First-principles data

crystal	case	theory	remark	quadrupole coupling C_Q of ¹⁷O [MHz]	field-gradient asymmetry η
amorphous In-Ga-Zn-O (In:Ga:Zn = 1:1:2)	O atom (bonded to 2 Ga and 2 Zn at 1.84 to 2.44 Å), defect-free, quenched sample 5	r2SCAN	such values missed their lab check; a learned potential made the glass	2.99	0.85